formula & symmetry & case & method & remark & result \\
\hline
TaAlCu4 & F-43m & - & HSE06 hybrid DFT & without LO-TO splitting & highest-frequency Γ mode without LO–TO splitting 358 cm^-1 \\
Pb5GeTe6 & C2/m & - & HSE06 hybrid DFT & doubtful: it includes the strain energy of another functional's geometry & formation energy -0.38 eV per atom \\
Pt2Pd2In & Immm & - & r2SCAN meta-GGA & - & formation energy -0.29 eV per atom \\
M-YTaO4 & - & under uniaxial strain of +3% in the [100] direction, other dimensions fixed & HSE06+BSE & - & EB of the lowest-lying direct exciton 0.859 eV; lowest optically allowed excitonic transition energy 5.417 eV; index of refraction n at a wavelength of 589 nm accounting for electron-hole attraction 2.147 \\
KY2NbO6 & C2/m & - & HSE06 hybrid DFT & - & density 4.845 g/cm^3; mean distance to the closest neighbouring atom 2.072 angstrom; lattice constant a 12.25 angstrom; b-axis lattice constant 5.551 angstrom; c-axis lattice parameter 8.504 angstrom; angle β between the conventional lattice vectors a and c 105.8 deg \\
Rb2AuCuSe2 & C2/m & uniaxial strain ∥ [001]: +2% & DFT-LDA & - & mean atomic volume 31.4 A^3/atom \\
LaSc2F3At6 & Cm & - & rVV10 & - & calculated Eg (direct) 1.226 eV \\
half-Heusler ScPtSb & - & - & PET-OMat-S (machine-learned potential) & - & formation energy -1.15 eV per atom \\